First-principles data

rev-vdW-DF2 gives CH3C(CH3)CH3 adsorbed on the Ru (10-15) facet a total net Bader charge summed over the adsorbate atoms of -0.09 e, a work function shift on adsorption at 1 adsorbate per 1.35 nm² of -0.63 eV and an upper end of the adsorbate's harmonic vibrational spectrum of 3028 cm^-1.